{"compound": "cleavage of the Si-N bond in Si(NHSiH3)2(NH2)-NH2 (Si3N4 cluster model) by aqueous F⁻ in the presence of NH4⁺", "system": "reactants plus 3 explicit H2O, preformed etchant complex conc. 1 M, associative mechanism", "method": "PBE0-D3(BJ)/SMD//B3LYP-D4", "remark": "this method missed its lab check; the change with temperature is unreliable; ωB97M-V's Si-N barriers are far below those from measured etch rates", "log10 k (Eyring, per bond, k in s⁻¹, 80 °C, 1 M preassociated etchant)": 4.5}
{"compound": "Si–N bond scission by aqueous HF/HCl in the SiN_x model cluster Si(NHSiH3)(NH2)2-NHSiH3", "system": "reactants plus 3 explicit H2O, preformed etchant complex conc. 1 M, associative mechanism", "method": "LC-ωPBE-D3(BJ)/SMD//B3LYP-D4", "remark": "this method missed its lab check; the change with temperature is unreliable; probably overstates the barrier, as another protonated group would leave first; ωB97M-V's Si-N barriers are far below those from measured etch rates", "log10 k (Eyring, per bond, k in s⁻¹, 80 °C, 1 M preassociated etchant)": 5.7}
{"compound": "Y–O bond cleavage in Y(OH)F(H2O)-OY(OH)2(H2O) (a cluster model of Y2O3) by OH⁻ in aqueous solution", "system": "3 more waters included explicitly, 1 mol dm⁻³ etchant, proceeds by hydrolysis", "method": "PBE0-D3(BJ)/SMD//B3LYP-D4", "remark": "this method missed its lab check; the change with temperature is unreliable; the metal has fewer neighbors than in many solids, so may react far more easily than its film; the metal may hold too few waters; ωB97M-V's barriers on metals are below measured ones; forms with a further bridge, which can be much lower, were left out", "per-bond log10 TST rate (rate in s⁻¹) for 1 M etchant at T = 80 °C": 7.6}
{"compound": "the aqueous cleavage of the Ti-O bond of Ti(OH)2F-OTi(OH)3 (a cluster model of TiO2) by H2O2 (keeping its O-O bond)", "system": "3 further explicit waters, etchant at 1 mol/L, a path on which the metal first binds the new group", "method": "ωB97M-V/C-PCM//B3LYP-D4", "remark": "this method missed its lab check; the change with temperature is unreliable; the metal has fewer neighbors than in many solids, so may react far more easily than its film; the metal may hold too few waters; ωB97M-V's barriers on metals are below measured ones; forms with a further bridge, which can be much lower, were left out", "per-bond log10 TST rate (rate in s⁻¹) for 1 M etchant at T = 80 °C": 3.7}
{"compound": "Sn–O bond-breaking reaction of H3PO4 with the Sn(OH)3-OSn(OH)2CH3 cluster (Sn-oxo photoresist model) in water", "system": "3 additional explicit waters, etchant concentration 1 mol/L, via initial coordination of the entering group to the metal", "method": "LC-ωPBE-D3(BJ)/SMD//B3LYP-D4", "remark": "this method missed its lab check; the change with temperature is unreliable; rough, as its top isn't a saddle; the metal has fewer neighbors than in many solids, so may react far more easily than its film; the metal may hold too few waters; ωB97M-V's barriers on metals are below measured ones; forms with a further bridge, which can be much lower, were left out", "per-bond log10 TST rate (rate in s⁻¹) for 1 M etchant at T = 80 °C": 6.4, "per-bond log10 TST rate (rate in s⁻¹) for 1 M etchant at T = 160 °C": 7.5}
{"compound": "Si–H bond-breaking reaction of the model silicon cluster SiH(SiH3)(OH)-H with OH⁻ in water", "system": "extra explicit waters: 3, etchant: 1 M, mechanism: associative", "method": "ωB97M-V/C-PCM//B3LYP-D4", "remark": "this method missed its lab check; the change with temperature is unreliable", "per-bond log10 TST rate (rate in s⁻¹) for 1 M etchant at T = 80 °C": 5.1}
{"compound": "Ge–N bond cleavage in GeF3-NH2 (a cluster model of an oxidized germanium nitride surface) by HCl in aqueous solution", "system": "reactants plus 3 explicit H2O, preformed etchant complex conc. 1 M, associative mechanism", "method": "PBE0-D3(BJ)/SMD//B3LYP-D4", "remark": "this method missed its lab check; the change with temperature is unreliable", "log10 k (Eyring, per bond, k in s⁻¹, 80 °C, 1 M preassociated etchant)": 0.4}
{"compound": "the aqueous cleavage of the Ge-Si bond of GeH2-Si on an edge of a ten-atom cage cut from silicon and capped with H, as on a (100) face, with Si elsewhere (a cluster model of SiGe) by water", "system": "3 further explicit waters, in pure water, direct path with no adduct", "method": "ωB97M-V/C-PCM//B3LYP-D4", "remark": "this method missed its lab check; the change with temperature is unreliable; rough, as its top isn't a saddle; ωB97M-V's barriers for Ge and SiGe are far above those from measured etch rates", "lg(k/s⁻¹) per bond from Eyring theory in pure H2O at 80 °C": -16.5, "lg(k/s⁻¹) per bond from Eyring theory in pure H2O at 160 °C": -12.5}
{"compound": "oxidation of the Ge–Si bond in SiGe (modeled as a Ge(SiH3)3-SiH3 cluster) by H2O2 together with F⁻ in aqueous solution", "system": "3 extra explicit H2O, preassociated etchant at 1 mol/L, multistep oxidation", "method": "LC-ωPBE-D3(BJ)/SMD//B3LYP-D4", "remark": "this method missed its lab check; the change with temperature is unreliable; ωB97M-V's barriers for Ge and SiGe are far above those from measured etch rates", "log10 k (Eyring, per bond, k in s⁻¹, 80 °C, 1 M preassociated etchant)": -6.8}
{"compound": "H2O2-mediated cleavage of the Hf–N bond in aqueous solution (O–O bond preserved, oxidised hafnium nitride surface modelled as a Hf(OH)3-NHHf(OH)3 cluster)", "system": "3 additional explicit waters, etchant concentration 1 mol/L, via initial coordination of the entering group to the metal", "method": "ωB97M-V/C-PCM//B3LYP-D4", "remark": "this method missed its lab check; the metal has fewer neighbors than in many solids, so may react far more easily than its film; the metal may hold too few waters; ωB97M-V's barriers on metals are below measured ones; forms with a further bridge, which can be much lower, were left out", "per-bond log10 TST rate (rate in s⁻¹) for 1 M etchant at T = 25 °C": -1.1}
{"compound": "oxidation of the Si–H bond of Si(OH)3-H in aqueous H2O2/NH3 solution", "system": "3 extra explicit H2O, preassociated etchant at 1 mol/L, multistep oxidation", "method": "DLPNO-CCSD(T)/CBS//B3LYP-D4 plus ωB97M-V/SMD solvation", "remark": "this method missed its lab check; the change with temperature is unreliable", "log10 k (Eyring, per bond, k in s⁻¹, 80 °C, 1 M preassociated etchant)": -0.1}
{"compound": "Ge-H bond cleavage of cluster GeH(SiH3)2-H (SiGe model) by OH⁻(aq) with N(CH3)4⁺(aq)", "system": "3 additional explicit water molecules, 1 M preassociated etchant, direct pathway without adduct formation", "method": "PBE0-D3(BJ)/SMD//B3LYP-D4", "remark": "this method missed its lab check; the change with temperature is unreliable; rough, as its top isn't a saddle; ωB97M-V's barriers for Ge and SiGe are far above those from measured etch rates", "log10 k (Eyring, per bond, k in s⁻¹, 80 °C, 1 M preassociated etchant)": -7.8}